Ba2LaO6Rh (space group Fm-3m, cubic), (110) face, film 12.0 angstroms in thickness
functional: r²SCAN
work function: 3.87 eV

InMg3Pd (space group C2/m, monoclinic), (110) face, film 8.3 angstroms in thickness
functional: SCAN+rVV10
remark: doubtful: it includes the strain energy of another functional's geometry
surface energy: 1.04 J/m²